We ran rev-vdW-DF2 on ordered Mo0.5W0.5Se0.25Te1.75 [No. 6] (superlattice with a 1 + 1 repeat) (remark: doubtful) and found that its hole mass (harmonic mean over directions) is 1.646 m_e.

When ZrPdSn [F-43m] is calculated with DFT-PBEsol, the hole mass (harmonic mean over directions) is 0.578 m_e.

We ran DFT-PBE on ordered Al0.5Ga0.5N [No. 187] (superlattice with a 1 + 1 repeat) and found that its hole mass (harmonic mean over directions) is 0.418 m_e.

We ran DFT-PBEsol on 2H-CuScO2 [P63/mmc] (remark: doubtful) and found that its hole mass (harmonic mean over directions) is 1.842 m_e.

When AlGaP2 [P-4m2] (3 + 3 superlattice) is calculated with DFT-PBEsol, the hole mass (harmonic mean over directions) is 0.285 m_e.

We ran DFT-PBE on ordered In0.25Ga0.25Al0.5N [No. 6] (superlattice with a 2 + 2 repeat) and found that its hole mass (harmonic mean over directions) is 0.754 m_e.

We ran GLLB-SC on Mg6SSe5 [No. 8] (remark: doubtful) and found that its hole mass (harmonic mean over directions) is 0.669 m_e.

We ran DFT-r2SCAN on Sn2SeS3 [C2] (remark: doubtful) and found that its hole mass (harmonic mean over directions) is 0.670 m_e.

When cubic SrTiO3 [Pm-3m] is calculated with DFT-r2SCAN (remark: doubtful), the hole mass (harmonic mean over directions) is 1.162 m_e.

We ran DFT (LDA) on CuAu-ordered GaP0.5As0.5 [No. 115] and found that its hole mass (harmonic mean over directions) is 0.141 m_e.

We ran DFT-PBE on ordered CuTa0.5Nb0.5O3 [No. 148] (superlattice with a 1 + 1 repeat) (remark: doubtful) and found that its hole mass (harmonic mean over directions) is 2.874 m_e.

We ran DFT-PBEsol on InMgSiN3 [No. 9] and found that its hole mass (harmonic mean over directions) is 1.016 m_e.

When Mg3Zn3SSe5 [No. 8] (superlattice with a 2 + 2 repeat) is calculated with DFT (LDA), the hole mass (harmonic mean over directions) is 0.375 m_e.

When ordered KPbP0.5Sb0.5 [No. 156] is calculated with DFT-PBE, the hole mass (harmonic mean over directions) is 0.237 m_e.

We ran DFT-PBE on ordered Na0.5Li0.5Ta0.5Nb0.5O3 [No. 146] (superlattice with a 1 + 1 repeat) and found that its hole mass (harmonic mean over directions) is 2.817 m_e.

We ran DFT-r2SCAN on InAl3As4 [Amm2] and found that its hole mass (harmonic mean over directions) is 0.230 m_e.